DFT results

With DFT (r2SCAN), we obtain for Pt8Si3B [Cm] a calculated E<sub>gap</sub> of 0.00 eV.
Calculations on Pt2Cu5Ge [Pbam] with DFT (r2SCAN) yield a formation energy per atom of -0.19 eV/atom.